formula	symmetry	functional	remark	result
NbWSSe3	P3m1	rVV10	-	density of states within about 0.2 eV of the Fermi level 0.565 states/eV per atom
Mg2Y3Lu	P4/mmm	DFT-HSE06	-	density of states within about 0.2 eV of the Fermi level 0.890 states/eV per atom
TaRuIrAl	Pmmm	SOGGA	-	density of states within about 0.2 eV of the Fermi level 0.461 states/eV per atom; mean Fermi velocity 5.016 10⁵ m/s
ScB4N5	I-4m2	MS-PBEl	-	density of states within about 0.2 eV of the Fermi level 0.147 states/eV per atom
SnSTe	P-6m2	rVV10	-	density of states within about 0.2 eV of the Fermi level 0.644 states/eV per atom
1T-PtSe2	P-3m1	HSE06+D3(BJ)	doubtful: it relaxed to a cell whose proportions differ from the given one's by over 8%	density of states within about 0.2 eV of the Fermi level 0.179 states/eV per atom; mean Fermi velocity 3.898 10⁵ m/s
TaTiGeSi3	C2	DFT (LDA)	-	density of states within about 0.2 eV of the Fermi level 0.253 states/eV per atom
RuNiRh	I4mm	optB88-vdW	-	density of states within about 0.2 eV of the Fermi level 1.423 states/eV per atom; mean Fermi velocity 3.327 10⁵ m/s